DFT results

Formula; System; Method; Remark; Energy of the conduction-band valley on the Γ→Z line at 0.21 of its length relative to the CB minimum, undoped host [eV]; Change on doping in the energy of the conduction valley at 0.21 of the way from Γ to Z relative to the band edge [eV]; Height of the R conduction valley above the conduction band minimum, undoped host [eV]; Change upon doping in the energy offset of the R conduction valley from the CBM [eV]
Mg-doped InAlP2 (P-4m2, 3.12% of In sites substituted, 3.4×10²⁰ cm⁻³); ordered alloy, periodic array of neutral dopants, at the undoped r2SCAN lattice, no spin-orbit coupling; LAK on r2SCAN geometries; not checked against measurements; 0.137; -0.006; 0.323; 0.001